DFT results

With hybrid DFT (HSE06), we obtain for Pd5Bi in Cmme (+1.5% uniaxial strain along [100]) a calculated band gap of 0.00 eV.
With DFT-PBEsol, we obtain for PtPd₂Al in Fmmm, #69 (uniaxial [100] strain of -2%) a density of states within about 0.2 eV of the Fermi level of 0.603 states/eV per atom, an energy relative to the unstrained cell of 0.684 meV/atom and a uniaxial stress, positive in tension of -0.751 GPa.
With DFT-PBEsol, we obtain for Hf2PtSi2 in C2/m a lowest optical phonon at the zone centre (negative if imaginary) of 78.72 cm⁻¹.
With rVV10, we obtain for Mn₂Fe₃Zn₄ in P3̄m1, #164 (under 12 GPa) a volume of 12.0 Å³/atom.
Calculations on Mg4PtPdGe2 in P-6m2 with PET-OMat-S (machine-learned potential) yield an elastic constant C44 of 39.50 GPa, a Poisson's ratio (Hill average) of 0.274, a longitudinal speed of sound in a polycrystal of 4.744 km/s, a transverse speed of sound in a polycrystal of 2.646 km/s and an elastic Debye temperature of 334.0 K.
Calculations on SrPbGe₂O₆ in Fm3̄m, #225 (uniaxial [111] strain of +0.75%) with DFT-PBEsol yield an energy relative to the unstrained cell of 0.611 meV/atom and a uniaxial stress, positive in tension of 2.532 GPa.
Calculations on AgAu₂Pb in Cmc2₁, #36 (biaxially strained by -2.25% in the (100) plane, cell otherwise fixed) with DFT-PBEsol yield a mean distance to the nearest neighbour of 2.783 Å, a shortest distance from Ag to its first shell of neighbours of 2.759 Å and a longest distance from Ag to its first shell of neighbours of 3.316 Å.
Calculations on BeCdZnSe₃ in Imm2, #44 (uniaxial [010] strain of -3.6%) with hybrid DFT (HSE06) yield a calculated smallest direct gap of 2.250 eV, an energy relative to the unstrained cell of 8.014 meV/atom and a uniaxial stress, positive in tension of -3.083 GPa.